compound & space group & theory & ε(0) \\
\hline
orthorhombic yttrium tungstate & Pbcn, orthorhombic & r²SCAN & 6 \\